Calculations on ordered Sc0.25In0.25Al0.5N [I-4] (-1.2% uniaxial strain along [001]) with DFT-PBEsol yield a lattice constant a of 4.706 Å, a lattice constant c of 8.963 Å, a density of 4.513 g/cm³, a mean distance to the nearest neighbour of 1.956 Å, a shortest distance from N to its first shell of neighbours of 1.900 Å and a longest distance from N to its first shell of neighbours of 2.159 Å.

With DFT-PBEsol, we obtain for ordered In0.5Al0.5N [P3m1] (-1% biaxial strain in the (11-20) plane) a lowest optical phonon at the zone centre (negative if imaginary) of 140.4 cm⁻¹.